Computed values

r2SCAN+DMFT at 600 K with a fixed double counting run on YMn2GeC [Cmcm] finished: magnetic-ion contribution to the states at the poorer edge of the DMFT gap (0 if there is no gap or a wide band sets it) = 0.00 %
rev-vdW-DF2 run on GeH3Cl [Cmc21] finished: net spin moment = 0.00 μB/atom
r2SCAN run on Mn₂Ga₃ [P-3m1], (11-20) face finished: work function Φ = 4.48 eV
r2SCAN run on ZnNi₄O₅ [C2/m] finished: theoretical E_gap = 2.28 eV
the RPA on the bulk modulus (on r2SCAN's orbitals) run on chalcopyrite CuAlSe2 [I-42d] finished: bulk modulus in the random-phase approximation = 71.5 GPa; vs measured: bulk modulus = 84 GPa (chalcopyrite)
r2SCAN run on CsCO₂F [P2₁/m] finished: net spin moment = 0.00 μB/atom
derived from r2SCAN and from AFQMC on cohesion (with the RPA's size correction) run on chalcopyrite MgSiAs₂ finished: AFQMC cohesive energy density = 0.148 eV/Å³
r2SCAN run on cubic perovskite SrCrO3 [Pm-3m] finished: G-modulus = 114 GPa, modulus of elasticity = 286 GPa
DD-r2SCANH with spin-orbit coupling run on SbPO₄ [P2₁/m] finished: energy by which the lowest direct gap exceeds the band gap with the DD-r2SCANH functional = 0.40 eV
diffusion Monte Carlo on cohesion (with LDA's fixed nodes, against r2SCAN) run on CaSiO₃ [P2₁/c] finished: diffusion Monte Carlo correction to the cohesive energy = -0.03 eV per atom
r2SCAN run on spinel ZnIn₂O₄ finished: clamped-ion permittivity ε∞ computed with the r2SCAN functional = 4.20
r2SCAN run on Na₂BaMg(PO₄)₂ [P-3], (01-12) face finished: E_surf = 0.74 J/m²
PBEsol+DMFT at 600 K with a fixed double counting run on Mg₃MnNi₂ [Fd-3m] finished: magnetic-ion contribution to the states at the poorer edge of the DMFT gap (0 if there is no gap or a wide band sets it) = 0.00 %
r2SCAN run on ZrPt₈ [I4/mmm] finished: G-modulus = 85 GPa, modulus of elasticity = 229 GPa
r2SCAN+rVV10 run on CsDyCdSe₃ [Cmcm], (010) face (remark: 4f levels left out) finished: ionisation energy = 3.13 eV
HSE06 run on NiVO₄ [Cmcm] finished: V/N = 11.1 Å3/atom